Computed values

tetragonal Cs3Sr2I2Cl5 (I4/mmm); r2SCAN+rVV10; electron band mass: 0.38 m0
monoclinic RbH2Cl8 (C2/m); r2SCAN+rVV10; H–Cl nearest-neighbor distance: 1.29 angstrom; dNN(Cl–Cl): 2.06 angstrom; Rb–Cl nearest-neighbor distance: 3.20 angstrom
monoclinic Pu2ONBr (C2/m); DFT (r2SCAN); V/N: 20.6 Å^3/atom
Ba2IrPdGe (P4/nmm); DFT (r2SCAN); (ρλ)_max (worst transport axis): 119 ×10⁻¹⁶ Ω m²
orthorhombic Sc2AgSe (Cmcm); DFT (r2SCAN); Sc–Se nearest-neighbor distance: 2.69 angstrom; dNN(Ag–Ag): 2.79 angstrom
tetragonal Mg2CoPt9 (P4/mmm); DFT (r2SCAN); mean Bader effective charge QB of Mg: 1.66 e; mean Bader effective charge QB of Co: 0.79 e; mean Bader effective charge QB of Pt: -0.46 e
orthorhombic calcium pyroniobate (Cmc2_1); DFT (r2SCAN); Nb–O nearest-neighbor distance: 1.81 angstrom; Ca–O nearest-neighbor distance: 2.33 angstrom
orthorhombic Sc3Sb2Se (Immm); DFT (r2SCAN); stiffness coefficient c11: 131 GPa; stiffness coefficient c12: 26.1 GPa; stiffness coefficient c13: 64.3 GPa; stiffness coefficient c22: 172 GPa; stiffness coefficient c23: 24.8 GPa; stiffness coefficient c33: 137 GPa
orthorhombic BaPb(SO4)2 (Pmc2_1); DFT (r2SCAN); mean Bader effective charge QB of Ba: 1.72 e; mean Bader effective charge QB of Pb: 1.62 e; mean Bader effective charge QB of S: 4.06 e; mean Bader effective charge QB of O: -1.43 e
orthorhombic Y6Zn5Ga (Cmmm); DFT (r2SCAN); small-sphere absorption in water over the 400–700 nm range: 15 μm²/μm³; small-sphere absorption in water over the 700–1350 nm range: 5.4 μm²/μm³
Nb4SiB (P4/mcc); DFT (r2SCAN); formation energy: -0.61 eV atom⁻¹
Ba4AuSb2 (R-3m); r2SCAN+rVV10; ε″ (interband, 3 eV): 13; ε″ (interband, 5 eV): 7.3
Mg4GeS6 (Cc); DFT (r2SCAN); Ge–S nearest-neighbor distance: 2.18 angstrom; Mg–S nearest-neighbor distance: 2.47 angstrom
rhombohedral Ce2Rh3Be (R-3m); DFT (r2SCAN); Ce 5d projected DOS at the Fermi level (states/eV per Ce atom): 0.42; Ce 4f projected DOS at the Fermi level (states/eV per Ce atom): 1.24; Rh 4d projected DOS at the Fermi level (states/eV per Rh atom): 0.17
BaMgZn2F8 (P-1); DFT (r2SCAN); electron band mass: 0.56 m0
trigonal Ra2MnF6 (P-3m1); r2SCAN+U; Mn–F nearest-neighbor distance: 2.11 angstrom; Ra–F nearest-neighbor distance: 2.82 angstrom